Task: estimate the MS-PBEl result for ordered RuSi1.5Ge0.5 (space group Pn-3m, cubic) (remark: doubtful: it includes the strain energy of another functional's geometry).
Answer: energy of formation -0.11 eV/atom

Task: estimate the PBE0 result for CsK3S2 (space group I-42d).
Answer: theoretical band gap 3.70 eV

Q: What does evGW0@r2SCAN give for Ge2Bi2Te5 (space group Cm, monoclinic)?
A: The theoretical band gap is 0.41 eV.

Q: What does r²SCAN give for MnFe3 (space group P63/mmc, hexagonal)?
A: The density of states within about 0.2 eV of the Fermi level is 0.667 states/eV per atom, the spin polarisation near the Fermi level is -58.85 % and the largest spin moment on one atom is 3.793 μB.

Task: estimate the r²SCAN result for Ti2Rh (space group I4/mmm) (at 7.5 GPa).
Answer: density of states within about 0.2 eV of the Fermi level 0.391 states/eV per atom and mean Fermi velocity 4.800 10⁵ m/s

Q: What does GGA-PBEsol give for Ni2AuCuSn4 (space group P-3m1, trigonal)?
A: The bulk modulus is 112 GPa.

Q: What does GGA-PBEsol give for CsBiH (space group C2/m) (remark: without LO-TO splitting)?
A: The top optical phonon is 1559 cm-1.

Task: estimate the r²SCAN result for Ga2AlB2P5 (space group R3m, rhombohedral) (R3m configuration, 36% heteroatomic pairs).
Answer: energy relative to the R3m order with 14% unlike pairs 4.455 meV/atom

Q: What does rVV10 give for CTe2 (space group Pbcn, orthorhombic) ((001)-plane biaxial strain: -1.2%) (remark: doubtful)?
A: The mean electron mass is 0.55 m_e.

Task: estimate the rVV10 result for Ag3Al5 (space group Cm).
Answer: density of states within about 0.2 eV of the Fermi level 0.271 states/eV per atom

Q: What does rVV10 give for C16H48Ge4Tl2P2 (space group P-1, triclinic) (remark: doubtful: the cell isn't fully relaxed)?
A: The mean electron mass is 0.55 m_e.

Task: estimate the GGA-PBEsol result for InAl6P6Sb (space group R3m).
Answer: density of states within about 0.4 eV of the Fermi level 0.053 states/eV per atom